First-principles data

Crystal	Space group	Functional	Result
MgB8O6	P-3	r2SCAN meta-GGA	density 2.30 g/cm³; cohesive energy 6.08 eV/atom
ThHgPb	P4/nmm, tetragonal	GGA-PBEsol	density 12.65 g/cm³; states at Fermi level 0.59 per eV per atom